Calculated properties

Calculations on TaEuO₄ in C2/c, No. 15 with DFT (r2SCAN) yield an electrons per atom (filled shells, O 2p) of 4.8 and a band centre from the valence band top (filled shells, O 2p) of -2.47 eV.